First-principles data

Compound	Space group	Functional	Volume [Å3/atom]
Fe2Pd8Ru	C2/m	DFT-PBEsol	14.0